First-principles data

tetragonal Sc3Ni2B2N3 [No. 139] by r2SCAN => Re(ε) at 633 nm 6.0, imaginary part of the dielectric constant at a wavelength of 633 nm 4.8
Ca2PdPt2 [C2/c] by r2SCAN => Re(ε) at 633 nm -0.44, imaginary part of the dielectric constant at a wavelength of 633 nm 18
Mg2AlSi2 [P4/mbm] by r2SCAN => Re(ε) at 633 nm 10, imaginary part of the dielectric constant at a wavelength of 633 nm 36
orthorhombic FeCr2B2 [No. 71] by r2SCAN => Re(ε) at 633 nm 6.1, imaginary part of the dielectric constant at a wavelength of 633 nm 27
tetragonal AuPt5 [No. 123] by r2SCAN => Re(ε) at 633 nm -20, imaginary part of the dielectric constant at a wavelength of 633 nm 21
tetragonal ZnTi2ScN [No. 123] by r2SCAN => Re(ε) at 633 nm 6.2, imaginary part of the dielectric constant at a wavelength of 633 nm 19
tetragonal SnIn2PtBa [No. 107] by r2SCAN => Re(ε) at 633 nm -3.5, imaginary part of the dielectric constant at a wavelength of 633 nm 20
tetragonal Cu8Ni4Sc [No. 139] by r2SCAN => Re(ε) at 633 nm -5.3, imaginary part of the dielectric constant at a wavelength of 633 nm 21
rhombohedral Sn2AuSb [No. 160] by r2SCAN+rVV10 => Re(ε) at 633 nm -23, imaginary part of the dielectric constant at a wavelength of 633 nm 25
orthorhombic TiS5 [No. 63] by r2SCAN+rVV10 => Re(ε) at 633 nm 8.5, imaginary part of the dielectric constant at a wavelength of 633 nm 10
monoclinic SnAuNaTe2 [No. 13] by r2SCAN+rVV10 => Re(ε) at 633 nm 14, imaginary part of the dielectric constant at a wavelength of 633 nm 9.8
orthorhombic Au2PtMg6 [No. 71] by r2SCAN => Re(ε) at 633 nm -19, imaginary part of the dielectric constant at a wavelength of 633 nm 12